At the r2SCAN+rVV10 level, amorphous Si0.79B0.21OxNy (N/(N+O) = 0.2) (remark: a learned potential made the glass; the cells have voids) shows a harmonic heat capacity at 500 K of 1.01 kJ/(kg K) and a harmonic heat capacity at 600 K of 1.08 kJ/(kg K).